Task: estimate the LDA result for Zn2Cd2SSe2Te [Amm2].
Answer: bulk modulus K 61 GPa

Q: What does PBEsol give for Y2C electride?
A: The bulk modulus K is 62 GPa.

Q: What does r²SCAN+D3(BJ) give for S1 Se2 Te3 Zr3 [#1]?
A: The bulk modulus K is 29 GPa.

Q: What does MACE-MPA-0 (machine-learned potential) give for In2 Mg6 Ru1 [#189]?
A: The bulk modulus K is 45 GPa.

Q: What does PBEsol give for Co5 S6 Ti1 [#162]?
A: The bulk modulus K is 177 GPa.

Task: estimate the MACE-MPA-0 (machine-learned potential) result for CrCu3Te4 [P-43m].
Answer: bulk modulus K 24 GPa

Q: What does PBEsol give for Ba3SrO8 [Imm2]?
A: The bulk modulus K is 48 GPa.

Task: estimate the PBEsol result for La1 P2 Zn2 [#139].
Answer: bulk modulus K 89 GPa